Computed values

Task: estimate the SevenNet-0+D3(BJ) (machine-learned potential) result for rhombohedral ordered ZnSn₀.₅Si₀.₅O₃ (space group R3).
Answer: volume 10.4 Å³/atom

Q: What does r²SCAN give for NiAs-type CuSn (-1% biaxial strain in the (0001) plane)?
A: The lattice constant a is 4.097 Å, the lattice constant c is 5.052 Å, the density is 8.242 g/cm³, the mean distance to the nearest neighbour is 2.604 Å, the shortest distance from Sn to its first shell of neighbours is 2.681 Å and the longest distance from Sn to its first shell of neighbours is 2.681 Å.
Measurements on unstrained CuSn (NiAs type (B8), P63/mmc) find a = 4.2, c = 5.1 Å.